Simulation summary

crystal & symmetry & system & method & remark & result \\
\hline
Pd3In2CuSn2 & Pmm2, No. 25 & - & MACE-MPA-0 (machine-learned potential) & doubtful: it relaxed to a cell whose proportions differ from the given one's by over 8% & lowest optical phonon at the zone centre (negative if imaginary) 26.01 cm⁻¹ \\
GeSb2S2Te2 & - & 2D sheet, under an in-plane biaxial strain of +1.6% & LDA & - & lowest optical phonon at the zone centre (negative if imaginary) 41.30 cm⁻¹ \\
YCd4SbO4 & P4/mmm, No. 123 & - & PET-OMAD-S (machine-learned potential) & - & lowest optical phonon at the zone centre (negative if imaginary) 45.09 cm⁻¹ \\
InAlNSb & P3m1, No. 156 & uniaxial strain ∥ [0001]: -1% & LDA & - & lowest optical phonon at the zone centre (negative if imaginary) 61.09 cm⁻¹ \\
beta-Si3N4 & P63/m, No. 176 & uniaxial strain ∥ [1-100]: -2% & GFN1-xTB (tight binding) & - & lowest optical phonon at the zone centre (negative if imaginary) 140.7 cm⁻¹ \\
CdCuAl4O8 & F-43m & - & MACE-MPA-0 (machine-learned potential) & - & lowest optical phonon at the zone centre (negative if imaginary) 128.3 cm⁻¹ \\
FeSb & P63/mmc & - & PBEsol & - & lowest optical phonon at the zone centre (negative if imaginary) 145.9 cm⁻¹ \\
WO3 & Pm-3m & - & PBE & - & lowest optical phonon at the zone centre (negative if imaginary) -298.2 cm⁻¹ \\
Si & - & 2D sheet & BLYP & - & lowest optical phonon at the zone centre (negative if imaginary) -132.3 cm⁻¹ \\
La2FeSiO6 & P-1, No. 2 & - & SevenNet-l3i5 (machine-learned potential) & not the ground state & lowest optical phonon at the zone centre (negative if imaginary) 52.26 cm⁻¹ \\
In3AlO6 & Cm, No. 8 & - & MACE-MPA-0 (machine-learned potential) & - & lowest optical phonon at the zone centre (negative if imaginary) -83.00 cm⁻¹ \\
Sn3Si7 & R3m, No. 160 & -2.4% (0001) biaxial strain, out-of-plane dimension fixed & r2SCAN & - & lowest optical phonon at the zone centre (negative if imaginary) 46.29 cm⁻¹ \\
rocksalt ScN & - & (001) plane strained biaxially by +0.8% & PBEsol & - & lowest optical phonon at the zone centre (negative if imaginary) 277.1 cm⁻¹ \\
RuRhAl2 & Fm-3m, No. 225 & - & PBE & - & lowest optical phonon at the zone centre (negative if imaginary) 208.0 cm⁻¹ \\
AgBiPCl & - & 2D sheet, under an in-plane biaxial strain of -1% & MACE-MPA-0 (machine-learned potential) & - & lowest optical phonon at the zone centre (negative if imaginary) -38.16 cm⁻¹ \\
SrCd3Se4 & Pm-3m, No. 221 & - & PET-OMat-S (machine-learned potential) & - & lowest optical phonon at the zone centre (negative if imaginary) 28.23 cm⁻¹ \\
ZnSe & - & +2% (111) biaxial strain, out-of-plane dimension fixed & PBE & - & lowest optical phonon at the zone centre (negative if imaginary) 179.6 cm⁻¹ \\
SiGeO4 & Cmmm & -1.5% uniaxial strain along [001] & PBE & - & lowest optical phonon at the zone centre (negative if imaginary) 180.2 cm⁻¹; mean electronic relative permittivity 3.897 \\
L12 TiPd3 & - & - & RPBE & - & lowest optical phonon at the zone centre (negative if imaginary) 128.8 cm⁻¹ \\
W4Cr2CN & P-3m1, No. 164 & - & PET-OMat-S (machine-learned potential) & - & lowest optical phonon at the zone centre (negative if imaginary) -93.92 cm⁻¹ \\
TiSnSe4 & P3m1, No. 156 & uniaxial strain ∥ [0001]: +1.5% & PET-MAD-S 1.6+D3(BJ) (machine-learned potential) & - & lowest optical phonon at the zone centre (negative if imaginary) 19.21 cm⁻¹ \\
KIn2Ga & F-43m, No. 216 & - & PET-MAD-S 1.6 (machine-learned potential) & - & lowest optical phonon at the zone centre (negative if imaginary) 73.03 cm⁻¹ \\
hcp Cu & - & (0001) plane strained biaxially by +1% & PET-OMAD-S (machine-learned potential) & - & lowest optical phonon at the zone centre (negative if imaginary) 105.5 cm⁻¹ \\
Ti3Co3Ge2Si & P-6, No. 174 & - & SevenNet-0 (machine-learned potential) & - & lowest optical phonon at the zone centre (negative if imaginary) 90.38 cm⁻¹ \\
TiSiC2 & P63mc & on the lattice of HfSiC2 & PBEsol & - & lowest optical phonon at the zone centre (negative if imaginary) 110.6 cm⁻¹ \\
CaF2-type CoSi2 & - & (001) plane strained biaxially by -0.75% & PBEsol & - & lowest optical phonon at the zone centre (negative if imaginary) 333.6 cm⁻¹ \\
Ce2ZrSe6 & P-3m1, No. 164 & - & SevenNet-0 (machine-learned potential) & doubtful: it relaxed to a cell whose proportions differ from the given one's by over 8% & lowest optical phonon at the zone centre (negative if imaginary) 41.74 cm⁻¹ \\
LiW6Se8 & R-3, No. 148 & - & PET-OMAD-S (machine-learned potential) & - & lowest optical phonon at the zone centre (negative if imaginary) -91.85 cm⁻¹ \\
HfZr2NbSi4 & Pmmm, No. 47 & - & PET-MAD-S 1.6 (machine-learned potential) & - & lowest optical phonon at the zone centre (negative if imaginary) -103.6 cm⁻¹ \\
In2PAs & P-4m2 & - & revTPSS & - & lowest optical phonon at the zone centre (negative if imaginary) 53.76 cm⁻¹ \\
Sb2Se3 & Pnma & - & PBE+D3(BJ) & - & lowest optical phonon at the zone centre (negative if imaginary) 20.13 cm⁻¹ \\
ScNiSb & F-43m, No. 216 & same cell size and shape as ScPtSb & PBEsol & - & lowest optical phonon at the zone centre (negative if imaginary) 157.0 cm⁻¹ \\